First-principles data

r²SCANh gives a neutral vacancy on the Te sublattice (V_Te) (site 1 of 5) in Hg6SeTe5 (Pm) (24-atom host supercell) a calculated width of the largest electronic gap close to EF of 0.402 eV and a calculated E_LUMO − E_HOMO of 0.402 eV.